Q: What does r²SCAN give for Mn5Ge2 [Ibam, #72]?
A: The formation energy from the elements is -0.2 eV/atom.

Task: estimate the r²SCAN result for Cr11FeSi24 [C222, #21].
Answer: crystal density 5.18 g/cm^3, E_compound − E_competing phases 53 meV/atom and cohesive energy E_c 4.52 eV/atom

Task: estimate the r²SCAN result for Ta6B4C5 [C2/m, #12] (NSP calculation).
Answer: volume 10 Å³ per atom

Task: estimate the r²SCAN result for La2AuSi2 [C2/m, #12].
Answer: rigidity modulus 44 GPa and Young's modulus 110 GPa

Q: What does r²SCAN give for Bi2Te3O12 [C2/c, #15]?
A: The rigidity modulus is 61 GPa and the Young's modulus is 148 GPa.

Q: What does r2SCAN+rVV10 give for AsS3 [I2_13, #199]?
A: The volume is 25 Å³ per atom.

Q: What does r²SCAN give for Pd3Cu2 [I4/mmm, #139]?
A: The volume is 14 Å³ per atom.

Task: estimate the r²SCAN result for the (01-12) surface of Mg3TeSe2 [P-3m1, #164].
Answer: surface energy 0.3 J/m²

Task: estimate the r²SCAN result for Bi2IrO6 [P4_2/mnm, #136].
Answer: flatness of the minimum-surface-energy crystal shape 1, largest {hkl} Wulff area fraction 51 %, weighted surface energy of the Wulff shape 0.51 J/m² and proportion of the equilibrium crystal habit covered by {001} faces 5 %

Task: estimate the HSE result for LaAg3Se3 [R-3, #148].
Answer: calculated smallest direct gap 1.83 eV and calculated energy gap including spin-orbit interaction 1.70 eV

Q: What does r²SCAN give for FeRuAl4 [F222, #22]?
A: The formation energy from the elements is -0.5 eV/atom.

Q: What does r²SCAN give for LiZr3Zn4 [Im-3m]?
A: The mean energy for a set of vacant lattice sites is 1.33 eV.

Task: estimate the r²SCAN result for the (02-21) surface of Sc2ZrRe5 [R-3m, #166].
Answer: surface energy 2.7 J/m²

Q: What does r²SCAN give for the (110) surface of MnGa3Nb11MoO36 [P1, #1]?
A: The surface energy is 0.7 J/m².

Task: estimate the GGA-PBEsol result for the (11-2) surface of La2AlIrO6 [P2_1/c, #14].
Answer: ionization potential (IP) 4.7 eV

Task: estimate the r2SCAN+rVV10 result for CsAgUTeS2 [Cmcm, #63].
Answer: formation energy from the elements -1.2 eV/atom

Task: estimate the r²SCAN result for NaNbO2 [P6_3/mmc, #194].
Answer: formation energy from the elements -2.5 eV/atom

Task: estimate the r²SCAN result for the (100) surface of LiCu3 [Pmmn, #59].
Answer: work function 4.1 eV

Task: estimate the HSE result for antifluorite dilithium sulfide.
Answer: calculated smallest direct gap 5.40 eV

Task: estimate the HSE result for SrCuZnGaS4 [Cc, #9].
Answer: calculated energy gap 3.2 eV

Q: What does r2SCAN+rVV10 give for sodium bismuth disulfide [C2/m, #12]?
A: The rigidity modulus is 32 GPa and the Young's modulus is 79 GPa.

Q: What does r²SCAN give for the (11-2) surface of Sc7Hf12ZrMo4N24 [C2, #5]?
A: The surface energy is 2.2 J/m².

Q: What does a search for surface states (r2SCAN+rVV10) give for Cu2MgSiSe4 [I-42m, #121]?
A: The calculated combined extension of occupied and unoccupied surface states into the gap is 0.00 eV, the calculated in-gap extent of occupied surface states above the bulk VBM is 0.00 eV and the calculated extension of empty surface states into the gap from the conduction band edge is 0.00 eV.

Task: estimate the r²SCAN result for Ti2Ga5Ge [Cmmm, #65].
Answer: formation energy from the elements -0.4 eV/atom